Calculated properties

Within r2SCAN+SOC, C13H11BF2N2O (space group P-1) is found to have a valence-band spin-splitting energy of 0.00 meV, a valence-band spin-splitting strength α_v of 0.00 eV Å, a conduction-band spin splitting of 0.00 meV and a spin-splitting coefficient α_CB of 0.00 eV Å.
boron subphosphide (B6P) (space group R-3m) was studied in r2SCAN+SOC, where its valence-band spin-splitting energy equals 0.00 meV, its valence-band spin-splitting strength α_v equals 0.00 eV Å, its conduction-band spin splitting equals 0.00 meV and its spin-splitting coefficient α_CB equals 0.00 eV Å.
Within r2SCAN+SOC, NaTl2RhF6 (space group Fm-3m) is found to have a valence-band spin-splitting energy of 0.00 meV, a valence-band spin-splitting strength α_v of 0.00 eV Å, a conduction-band spin splitting of 0.00 meV and a spin-splitting coefficient α_CB of 0.00 eV Å.
Within r2SCAN+SOC, CdAs2 (space group I4122) is found to have a valence-band spin-splitting energy of 5 meV, a valence-band spin-splitting strength α_v of 0.35 eV Å, a conduction-band spin splitting of 0.00 meV and a spin-splitting coefficient α_CB of 0.11 eV Å.